Y2ZrS5 [Pnma] by r2SCAN meta-GGA -> mean energy of the longitudinal polar phonons 39 meV
barium calcium cadmium antimonide BaCaCdSb2 [Cmc2_1] by r2SCAN+rVV10 and r2SCAN -> mean energy of the longitudinal polar phonons 18 meV
AgBiZrS4 [Imma] by r2SCAN meta-GGA -> mean energy of the longitudinal polar phonons 31 meV
silver zinc gallium oxide AgZn2GaO4 [I-42m] by r2SCAN meta-GGA -> mean energy of the longitudinal polar phonons 60 meV
aluminium antimonate [Cmmm] by r2SCAN meta-GGA -> mean energy of the longitudinal polar phonons 88 meV
lanthanum yttrium sulfide [P2_1/m] by r2SCAN meta-GGA -> mean energy of the longitudinal polar phonons 34 meV
Ga2SiSe [I-42d] by r2SCAN meta-GGA -> mean energy of the longitudinal polar phonons 27 meV
cadmium zinc sulfide CdZn2S3 [Cc] by r2SCAN meta-GGA -> mean energy of the longitudinal polar phonons 40 meV
Mg2CdSeS2 [Cmc21] by r2SCAN+rVV10 and r2SCAN -> mean energy of the longitudinal polar phonons 40 meV
T2-MgAl2C2 [P-3m1] by r2SCAN meta-GGA -> mean energy of the longitudinal polar phonons 73 meV
ordered BeSn0.5Ge0.5P2 [I-4] by r2SCAN meta-GGA -> mean energy of the longitudinal polar phonons 44 meV
ordered ZnGe0.5Si0.5N2 [I-42m] by r2SCAN meta-GGA -> mean energy of the longitudinal polar phonons 92 meV
ordered Mg0.5Cd0.5SiP2 [I-4] by r2SCAN meta-GGA -> mean energy of the longitudinal polar phonons 48 meV
PdSiTe3 [C2/m] by r2SCAN+rVV10 and r2SCAN -> mean energy of the longitudinal polar phonons 28 meV
calcium gold fluoride CaAu2F12 [C2] by r2SCAN+rVV10 and r2SCAN -> mean energy of the longitudinal polar phonons 41 meV
silver rhodium tin sulfide AgRhSnS4 [Imma] by r2SCAN meta-GGA -> mean energy of the longitudinal polar phonons 25 meV
WMo3S8 [P-6m2] by r2SCAN+rVV10 and r2SCAN -> mean energy of the longitudinal polar phonons 49 meV
TlCl [Cmcm] by r2SCAN+rVV10 and r2SCAN -> mean energy of the longitudinal polar phonons 21 meV
BiYOS2 [P4/nmm] by r2SCAN+rVV10 and r2SCAN -> mean energy of the longitudinal polar phonons 31 meV
tetragonal trilead tetraoxide by r2SCAN meta-GGA -> mean energy of the longitudinal polar phonons 42 meV
Na4Mg(SCN)6 [P-31c] by r2SCAN meta-GGA -> mean energy of the longitudinal polar phonons 29 meV
ordered Mg0.5Cd0.5Se [Cm] by r2SCAN+rVV10 and r2SCAN -> mean energy of the longitudinal polar phonons 31 meV
thulium cadmium sulfide Tm2CdS4 [Fd-3m] by r2SCAN meta-GGA -> mean energy of the longitudinal polar phonons 36 meV
SrHBr [P4/nmm] by r2SCAN meta-GGA -> mean energy of the longitudinal polar phonons 39 meV
CsRb2PdF5 [P4/mbm] by r2SCAN meta-GGA -> mean energy of the longitudinal polar phonons 21 meV
Sc2CF2 [P-3m1] by r2SCAN+rVV10 and r2SCAN -> mean energy of the longitudinal polar phonons 72 meV
LaCN2F [P2_1/m] by r2SCAN meta-GGA -> mean energy of the longitudinal polar phonons 50 meV
AgBiO2 [P21/m] by r2SCAN+rVV10 and r2SCAN -> mean energy of the longitudinal polar phonons 40 meV
rubidium lithium selenide RbLiSe [P4/nmm] by r2SCAN+rVV10 and r2SCAN -> mean energy of the longitudinal polar phonons 26 meV
indium(II) selenide [C2/m] by r2SCAN+rVV10 and r2SCAN -> mean energy of the longitudinal polar phonons 23 meV
indium niobium oxide InNbO3 [R-3] by r2SCAN meta-GGA -> mean energy of the longitudinal polar phonons 51 meV
ordered Sr0.5Ca0.5Te0.5Se0.5 [R3m] by r2SCAN+rVV10 and r2SCAN -> mean energy of the longitudinal polar phonons 26 meV